Calculated properties

compound; symmetry; case; method; remark; result
β-Ga2O3; C2/m; Mn on Ga's site, on the Ga site with 6 O neighbours at a mean 2.00 Å, net spin 3 μB at charge +1 and 4 μB at charge 0; HISS; such values missed their lab check; "vertical luminescence energy for conduction-band electron capture, initial defect charge +1 1.62 eV; vertical optical ionization energy, electron to the conduction band, initial charge state 0 4.45 eV"
the gas-phase ion-pair formation e⁻ + SbH2(SMe) → SbH2⁺ + SMe⁻ + e⁻; -; -; CCSD(T)//ωB97X-D3(BJ); not checked against measurements; thermochemical reaction threshold ΔE(0 K) 9.12 eV
pristine Cu(111); -; ordered monolayer of the phosphonic acid C6H6F9O3P (R-PO(OH)2 → RPO3H* + ½ H2, R = 1H,1H,2H,2H-perfluorohexyl), 2.6 molecules per nm², 1 per cell; r2SCAN+rVV10 on rev-vdW-DF2 geometries; "this kind of calculation missed its lab check; such changes were mostly too negative"; work function shift relative to the uncoated surface -0.78 eV
the gas-phase insertion BCl3 + SiCl2 → BCl2SiCl3; -; -; ωB97X-D3(BJ); -; "entropy of the singlet transition state relative to the separated reactants at 298 K and 1 bar -152.3 J/(mol K); ΔE_ZPE (singlet TS minus separated reactants) 1.0 kJ/mol"
hydroxylated m-ZrO2(-111) at a bridging OH coverage of 4.5 nm⁻²; -; "surface Zr atom (bonded to 7 O and H, and to Si of the adsorbate; 1.2 Å below the adsorbate-free surface's top heavy atom) beside reacted SiH2I2 (split into SiH2 (on O and Zr), I (on Zr) and I (with no bond to the surface)), coverage 0.75 per nm²"; r2SCAN+rVV10; other products may be lower; "shortest Zr–O bond length 2.03 Å; longest Zr-O bond distance 2.65 Å; bond distance R(Zr–H) 2.27 Å; zirconium–silicon bond distance to the adsorbate 3.07 Å"
bare InAs(110) surface; -; reaction Te (adatom) + As (top layer) → Te (top layer) + As (adatom) (an adatom's exchange into the top layer), 1.57 nm² cell; r2SCAN+rVV10; not checked against measurements; "reaction energy 0.38 eV; reaction energy to the product, at the best site found 0.26 eV"
OH-terminated amorphous SiO2 (4.1 OH/nm²); -; "reaction O-H* + (O)2InMe* → (O)3In* + CH4 (later ligand exchange; following O-H* + InMe3 → O-InMe2* + CH4 and then O-H* + O-InMe2* → (O)2InMe* + CH4; the grafted In is bonded to two O of the surface), 1.45 nm² cell"; r2SCAN+rVV10; "not checked against measurements; may be largely strain; one patch of a glass that a learned potential made"; energy change of reaction, final state = separated products 0.45 eV
hcp Ru(0001) / about 10 Å of melt-quenched Ta / hcp Ru(0001) junction; -; the lowest in energy of 3 small samples, listed from the bottom up, close-packed rows parallel; r2SCAN; a learned potential made the glass; average net charge of the interlayer's tantalum atoms from Bader partitioning 0.19 e
Si(100)-(2×1), with one H on each dimer atom; -; "band of the skeletal bend at Si bonded to C, two O and Si (mixed with the skeletal bend at CH2 bonded to two C; the lower in wavenumber of 2 such; one mode per cell) at the reacting site after the step Si-H* + Si(nPr)(OMe)3 → Si-Si(nPr)(OMe)2* + MeOH, 1.2 nm² cell"; PBEsol; "not checked against measurements; the product may have lower forms; less sure, as it couples to atoms that were held"; IR band intensity per simulation cell (electric field along the surface normal) 0.1 km/mol
the reaction SiClI3* → SiClI2* + I* on Si-terminated TiSi(210) (axes b < c < a); -; -; r2SCAN+rVV10//rev-vdW-DF2; "the same calculation in rev-vdW-DF2 missed its lab check; an adsorbate has partly split; it probably has a faster way to split"; forward barrier Ea,fwd, referenced to the adsorbed reactant 0.15 eV
substitutional nitrogen impurity (N_O) in amorphous In-Ga-Zn-O of composition In:Ga:Zn = 3:2:1; -; at an O site originally bonded to Ga at 1.85 Å, Ga at 1.97 Å, In at 2.25 Å, In at 2.63 Å, Fermi level at the conduction band minimum, against ½N2 and ½O2; HISS; "a learned potential made the glass; not checked against measurements, and a related check on crystals missed; one site in one model; includes a lasting rearrangement of the glass"; ΔEf (charge -1) 3.12 eV
Al(C2H5)Cl2* → Al(C2H5)Cl* + Cl* on the Al-terminated Al3Ta(110) surface; -; -; rev-vdW-DF2; -; "dTS(Al-Cl), breaking bond 5.32 Å; modulus of the imaginary harmonic frequency of the transition structure on a rigid slab 21 cm⁻¹; q_Bader(ads) at the TS -1.11 e; ZPE correction to the forward barrier -0.01 eV"
initially bare monoclinic HfO2(-111), then modified (O replaced by 2 Br: 0.8 per nm²); -; recoil ejection of Br from the surface, kick along the outward normal to the Br atom, which has 2 Br-Hf bonds to the surface and lies 0.20 Å below the highest atom, 1.31 nm² cell at 0 K; PBEsol on r2SCAN geometries; not checked against measurements; unrelaxed binding energy of Br (cost of removal as a neutral atom, all atoms fixed) 5.21 eV
Ni-doped stepped Rh(211) (one dopant atom on the Rh site 4.5 Å below the surface); -; -; rev-vdW-DF2; this method missed its lab check on pure metals; Ni-for-Rh replacement energy (reference states: ferromagnetic solid for Ni, elemental solid for Rh) 0.22 eV
interstitial H at the coincidence interface of Pnma NiSi(010) with Ta-terminated WC-type TaN(0001); -; one solute atom per 1.42 nm², matched at 5:19 surface cells, rotated by 7.4°, TaN strained by 3.5% and -3%; PBEsol; "the same calculation in r2SCAN missed its lab check; an idealized interface, with no sites tried inside the TaN; the conductor would break within itself first"; Δ(2γ_int) per solute atom in the Rice-Wang model, solute on the NiSi fracture surface (negative = embrittling) -0.14 eV
dissociative electron ionisation of isolated SbOBr3 to SbOBr2⁺ + Br + 2e⁻ (cation rearranged); -; -; PBE0-D3(BJ)//ωB97X-D3(BJ); not checked against measurements; thermochemical reaction threshold ΔE(0 K) 10.94 eV
gaseous SnMe(SiH3); -; name: methyl(silyl)tin; r2SCAN-D4//ωB97X-D3(BJ); not checked against measurements; "vertical ionization potential 7.88 eV; IP_ad (cation rearranges during geometry optimization) 7.08 eV; vertical electron affinity (VEA) 1.38 eV; adiabatic electron affinity (AEA) 1.52 eV; VDE (anion) 1.55 eV"
the gas-phase dissociative ionization e⁻ + RuFCl → RuF + Cl⁺ + 2 e⁻; -; -; CCSD(T)//ωB97X-D3(BJ); not checked against measurements; thermochemical reaction threshold ΔE(0 K) 17.27 eV
substitutional Cl on Cu sites at the (101)[010] symmetric tilt grain boundary of θ-phase CuAl2; -; one solute atom per 0.92 nm²; RPBE; "not checked against measurements; a lower structure of the clean boundary exists"; effect of solute on work of separation, per solute atom, Rice-Wang (positive = cohesion-enhancing, negative = embrittling), without solute rearrangement to other surface sites -2.48 eV
cubic BP; -; F incorporated on the P sublattice, neutral, F relaxed off the site, 1e20 defects/cm³; PBEsol (partly with r2SCAN force constants) + T-matrix and Boltzmann transport; "the same calculation in r2SCAN missed its lab check; from a small supercell, whose images affect the defect strongly"; "lattice thermal conductivity at room temperature with defect scattering from the mass difference only 424 W/m·K; LTC at room temperature with the defect modelled solely by changes in interatomic force constants 131 W/m·K"
O-deficient orthorhombic Pca2_1 Hf0.5Zr0.5O2 with uncompensated vacancies on 3.12% of the O sites; -; (001) film at +2% biaxial strain, one quasi-random Hf16Zr16O62 cell, single domain, axis 1 the long one and 3 along the polarization as counted from fluorite; r2SCAN+rVV10; not checked against measurements; "stress-form piezoelectric constant (e33) -2.45 C/m²; stress-form piezoelectric constant (e31) -2.51 C/m²; stress-form piezoelectric constant (e32) -1.88 C/m²; stress-form piezoelectric constant (e15) -0.48 C/m²; stress-form piezoelectric constant (e24) 0.51 C/m²"
amorphous InGaZnO_x (In/Ga/Zn molar ratio 1/3/6); -; "O atom (bonded to 1 In and 2 Zn; 3.24 Å from the defect) at an O vacancy holding one H (charge +1; as H on metal; the missing O was bonded to 1 Ga and 2 Zn; nearest metals Ga at 1.8 Å, Zn at 1.9 Å, Zn at 2.3 Å, Zn at 2.6 Å and Ga at 3.3 Å)"; LAK on r2SCAN geometries; "such values missed their lab check; a learned potential made the glass"; ¹⁷O quadrupolar coupling constant C_Q 3.86 MHz
Au; Fm-3m; substitutional Ta impurity; r2SCAN; -; "ΔV_rel, 216-site supercell 0.2 Å³; d_min(defect–Au) 2.87 Å; QTAIM charge of the Ta defect atom 1.72 e"
a-Ga-Zn-O (cation ratio Ga:Zn = 2:1); -; "Zn atom (bonded to 4 O; to 5 O without the defect; 2.43 Å from the defect) at interstitial H (charge +1; as a hydroxyl; nearest metals Zn at 2.2 Å, Zn at 2.4 Å, Zn at 2.5 Å, Ga at 2.7 Å and Zn at 2.9 Å)"; LAK on r2SCAN geometries; "such values missed their lab check; a learned potential made the glass"; ⁶⁷Zn quadrupolar coupling constant C_Q -21.7 MHz